compound; case; theory; remark; result
HCOOH* → COOH* + H* on Ru(0001) precovered with 5.9 CH3/nm²; 1.02 nm² cell; rev-vdW-DF2; "this method missed its lab check on clean surfaces' barriers; any barrier to entering the layer is left out"; transition-state energy relative to the gas-phase reactant -0.29 eV
the reaction NH3* → NH2* + H* on Ir(211) precovered with 1.6 hfac per nm²; 1.82 nm² cell, hfac: hexafluoroacetylacetonate; RPBE//rev-vdW-DF2; any barrier to entering the layer is left out; transition-state energy relative to the gas-phase reactant -0.04 eV
MoI4* → MoI3* + I* on Mo(110) precovered with 10.7 NH/nm²; 1.12 nm² cell; r2SCAN+rVV10//rev-vdW-DF2; "the same calculation in rev-vdW-DF2 missed its lab check on clean surfaces' barriers; the barrier may be far too high, as the path may not begin at the reactant's lowest pose; the layer rearranges into a higher form than its reference, and a lower one may exist"; transition-state energy relative to the gas-phase reactant -2.39 eV
surface step SiI3OC(CH3)(CHC(CH3)(O))* → I* + SiI2OC(CH3)(CHC(CH3)(O))* on Ni/Si-terminated NiSi (010) (cell setting b < a < c); -; RPBE//rev-vdW-DF2; "the barrier may be too low, as DFT didn't follow the whole path; it probably has a faster way to split; may include a sideways shift of the top layer, which this method favours"; transition-state energy relative to the gas-phase reactant 0.00 eV
surface reaction SiHCl3* → SiCl3* + H* on CoSi (100), Co/Si-terminated, carrying 1.9 EtCp per nm² beforehand; 1.56 nm² cell; r2SCAN+rVV10//rev-vdW-DF2; "the same calculation in rev-vdW-DF2 missed its lab check on clean surfaces' barriers; any barrier to entering the layer is left out; the slab's lower magnetic state isn't used"; transition-state energy relative to the gas-phase reactant -0.13 eV
the reaction Rh(acac)3* → Rh(acac)2* + acac* on Rh(111) precovered with 11.4 Al per nm²; 1.57 nm² cell, acac: acetylacetonate; RPBE//rev-vdW-DF2; "the layer has a lower arrangement that the search missed; the barrier may be far too high, as the path may not begin at the reactant's lowest pose; the search may have missed a lower arrangement of the layer; the path may rise further; only an estimate, as no saddle converged; further bonds break past the saddle"; transition-state energy relative to the gas-phase reactant 0.73 eV
reaction Ni(tmeda)Cl2* → Ni(CH3N(CH2)CH2CH2N(CH3)CH3)Cl2* + H* on Al/Ni-terminated NiAl(110) precovered with 7.3 CH3 per nm²; 1.64 nm² cell, tmeda: tetramethylethylenediamine; r2SCAN+rVV10//rev-vdW-DF2; "the same calculation in rev-vdW-DF2 missed its lab check on clean surfaces' barriers; any barrier to entering the layer is left out; may be bound too weakly, as this method favours another spin; further bonds break past the saddle"; transition-state energy relative to the gas-phase reactant 0.47 eV
reaction Cu(P(CH3)3)(Cp)* → Cu(Cp)* + P(CH3)3* on Al-terminated θ-CuAl2(001) precovered with 15.9 Al per nm²; 1.83 nm² cell; RPBE//rev-vdW-DF2; -; "transition-state energy relative to the gas-phase reactant -0.08 eV; ΔE_a,app (covered − clean), with gas-phase reference states -0.03 eV"
reaction Ti(CH3)2Cp2* → Ti(CH3)2(Cp)* + (Cp)* on Si-terminated C54-TiSi2(111) precovered with 8.8 Si per nm²; 1.82 nm² cell; rev-vdW-DF2; "this method missed its lab check on clean surfaces' barriers; the search may have missed a lower arrangement of the layer"; transition-state energy relative to the gas-phase reactant 0.61 eV
reaction Ti(N(CH3)2)2Cl2* → Ti(N(CH3)2)2Cl* + Cl* on Al-terminated Al3Ti(110) precovered with 17.1 H per nm²; 1.4 nm² cell; optB88-vdW//rev-vdW-DF2; "the same calculation in rev-vdW-DF2 missed its lab check on clean surfaces' barriers; the barrier may be far too high, as the path may not begin at the reactant's lowest pose; the layer rearranges into a higher form than its reference, and a lower one may exist; the search may have missed a lower arrangement of the layer; any barrier to entering the layer is left out"; transition-state energy relative to the gas-phase reactant -0.97 eV
Cl transfer to the surface (WOCl4* → WOCl3* + Cl*) on the Si-terminated (112) slab of tetragonal WSi2 with a preadsorbed I layer of 5.6 atoms nm⁻²; 1.24 nm² cell; r2SCAN+rVV10//rev-vdW-DF2; "the same calculation in rev-vdW-DF2 missed its lab check on clean surfaces' barriers; the layer has a lower arrangement that the search missed; the barrier may be too high, as the path starts above the reactants' lowest state; the saddle has no imaginary mode on a rigid slab; the surface itself rearranges; the layer rearranges into a higher form than its reference, and a lower one may exist; may include a further rebuilding of the surface; any barrier to entering the layer is left out"; transition-state energy relative to the gas-phase reactant -0.28 eV
the reaction Al(CH3)2Cl* → Al(CH3)Cl* + CH3* on Al-terminated RuAl(100) precovered with 3.1 (Cp) per nm²; 1.61 nm² cell; optB88-vdW//rev-vdW-DF2; "the same calculation in rev-vdW-DF2 missed its lab check on clean surfaces' barriers; the saddle has no imaginary mode on a rigid slab; any barrier to entering the layer is left out"; transition-state energy relative to the gas-phase reactant 0.15 eV